Computed values

Task: estimate the HSE06-D3//r²SCAN+rVV10 result for atomic N adsorbed on fluorinated MgO(111), with 13.1 bridging F per nm² (1.09 adsorbates per nm²) (remark: not checked against measurements).
Answer: E_slab+ads − E_slab − E_ads,free -0.08 eV and adsorption energy with respect to 1/2 N2(g) 4.83 eV

Task: estimate the r²SCAN+rVV10 result for monolayer SnS2 on a polar monolayer of CuGaP2Se6 (√3×√3 on 1×1 cells, rotated by 30°, the polar layer strained to fit, the polar layer's dipole towards SnS2, which lies on its side with the Cu) (remark: not checked against measurements).
Answer: valence-band offset ΔEv (SnS2 minus polar layer) -1.347 eV, valence-band maximum (VBM) energy of SnS2 aligned to the vacuum beneath the polar layer -7.319 eV, conduction band offset of SnS2 relative to the polar layer -0.516 eV and conduction-band minimum (CBM) energy of SnS2, with the vacuum level below the polar layer set to zero -5.325 eV

Task: estimate the r²SCAN+rVV10 result for the reaction InCH3(g) + NH2* → NH(InH(CH3))* (insertion in a surface bond) at a surface In atom on InN(0001) surface with spectator H adatoms away from the reaction site (fractional H surface coverage 0.75, In-H at a neighbouring site, slab supercell with 1.30 nm² surface area per side) (remark: not checked against measurements; the surface rearranged as it relaxed).
Answer: energy of adsorption before reaction, with negative values for bound states -2.64 eV and reaction energy ΔE, separated reactants → product -1.06 eV

Q: What does r²SCAN give for orthorhombic Pca2_1 Hf0.5Zr0.5O2 with La and Y on 6.25% and 6.25% of the cation sites and compensating V_O on 3.12% of the O sites (at zero stress, single quasirandom Hf14Zr14La2Y2O62 supercell without domain walls, tensor axes: 1 long axis, 3 along P (P = 0 in fluorite)) (remark: not checked against measurements)?
A: The stiffness tensor element c44 is 74 GPa, the stiffness tensor element c55 is 60 GPa and the stiffness tensor element c66 is 94 GPa.